With MACE-MPA-0 (machine-learned potential), we obtain for In₂CdGeSb₄ (#121) an atomic volume of 34.4 Å³/atom.